Formula	Space group	Functional	Enthalpy of mixing ΔH_mix from the Pm-3 end members V₆CrGa and Ta₆CrGa [meV per atom]	Polycrystalline Poisson's ratio ν (Hill average)	Longitudinal sound speed in the polycrystalline material [km/s]	Aggregate shear-wave velocity VS [km/s]	θD from elastic constants [K]
Ta5VCrGa	Pmm2	DFT-PBEsol	27.36	0.303	4.763	2.533	334.3